Computed values

phonons alone in r²SCAN, at 300 K gives Li$_{4}$MgAu in #191 an electron mean free path λ at room temperature (r2SCAN) of 7.1 nm.